Calculated properties

initially unpassivated aluminum (111) surface with fluorine adsorbed to an areal density of 10.9 atoms/nm², reaction F(g) → F(surface), 0.83 nm² supercell / r2SCAN+rVV10 (remark: this method missed its lab check; a rebuilt layer, which a real surface needn't reach) / integral reaction energy at this coverage, averaged from zero coverage: -5.52 eV
initially bare Cu(100), after adsorbing 11.8 Br per nm², reaction HBr(g) → Br(surface) + 1/2 H2(g), 1.01 nm² cell / r2SCAN+rVV10 (remark: this method missed its lab check; a rebuilt layer, which a real surface needn't reach) / integral reaction energy at this coverage, averaged from zero coverage: -1.09 eV
H-terminated Si(111) (one H per top Si atom) with 7.8 H per nm² replaced by Cl, reaction H(surface) + 1/2 Cl2(g) → Cl(surface) + 1/2 H2(g), 1.15 nm² supercell / HSE06//r2SCAN+rVV10 (remark: r2SCAN+rVV10 missed its lab check on metals) / integral reaction energy at this coverage, averaged from zero coverage: -1.55 eV
amorphous HfO2 surface with a starting OH density of 6.7 nm⁻², of which 1.7 nm⁻² has been replaced by fluorine, reaction OH(surface) + 1/2 F2(g) → F(surface) + 1/2 O2(g) + 1/2 H2(g), 1.20 nm² supercell / HSE06//r2SCAN+rVV10 (remark: not checked against measurements; one patch of a glass that a learned potential made) / integral reaction energy at this coverage, averaged from zero coverage: -0.94 eV
rearranged form of amorphous Al2O3 with OH, after adsorbing 3.6 HCl per nm², reaction HCl(g) → HCl(surface, split or whole), 1.11 nm² cell / rev-vdW-DF2//r2SCAN+rVV10 (remark: not checked against measurements; a rebuilt layer, which a real surface needn't reach; one patch of a glass that a learned potential made) / integral reaction energy at this coverage, averaged from zero coverage: -1.07 eV / average ΔE of reaction over the coverage range from 1.8 per nm² to the present coverage: -0.95 eV
initially clean, siloxane-terminated α-quartz SiO2(0001) with 3.5 O/nm² replaced by Cl (2 Cl per O), reaction O(surface) + Cl2(g) → 2 Cl(surface) + 1/2 O2(g), 1.44 nm² supercell / RPBE//r2SCAN+rVV10 (remark: not checked against measurements; a rebuilt layer, which a real surface needn't reach) / integral reaction energy at this coverage, averaged from zero coverage: 0.64 eV
AlN(10-10), with one OH on each top Al and one H on each top N, after adsorbing 8.6 HCl per nm², reaction HCl(g) → HCl(surface, split or whole), 0.93 nm² supercell / RPBE//r2SCAN+rVV10 (remark: not checked against measurements; a rebuilt layer, which a real surface needn't reach; the starting surface has a lower form) / integral reaction energy at this coverage, averaged from zero coverage: -0.71 eV / average ΔE of reaction over the coverage range from 6.5 per nm² to the present coverage: -0.26 eV
β-Si3N4(0001) with 6.0 NH2 and 6.0 NH per nm², after Cl-for-NH2 exchange at 2.0 per nm², reaction NH2(surface) + 1/2 Cl2(g) → Cl(surface) + 1/2 N2(g) + H2(g), 1.50 nm² supercell / RPBE//r2SCAN+rVV10 (remark: not checked against measurements) / integral reaction energy at this coverage, averaged from zero coverage: -0.61 eV
initially unpassivated iridium (100) surface with hydrogen adsorbed to an areal density of 3.4 atoms/nm², reaction 1/2 H2(g) → H(surface), 1.18 nm² supercell / r2SCAN+rVV10 (remark: this method missed its lab check) / integral reaction energy at this coverage, averaged from zero coverage: -0.82 eV / average ΔE of reaction over the coverage range from 0.9 per nm² to the present coverage: -0.83 eV
wurtzite ZnO(0001), hydroxylated at 5.6 bridging OH per nm², with Br substituted for 1.8 OH per nm², reaction OH(surface) + HBr(g) → Br(surface) + H2O(g), 1.08 nm² supercell / RPBE//r2SCAN+rVV10 (remark: not checked against measurements; a rebuilt layer, which a real surface needn't reach; the polar slab has an unscreened field) / integral reaction energy at this coverage, averaged from zero coverage: -1.28 eV / average ΔE of reaction over the coverage range from 0.9 per nm² to the present coverage: -1.23 eV
(111)-oriented bixbyite In2O3 with 0.6 oxygen atoms per nm² of its clean surface exchanged for bromine at 2 Br per O, reaction O(surface) + Br2(g) → 2 Br(surface) + 1/2 O2(g), 1.78 nm² supercell / HSE06//r2SCAN+rVV10 (remark: not checked against measurements) / integral reaction energy at this coverage, averaged from zero coverage: -1.76 eV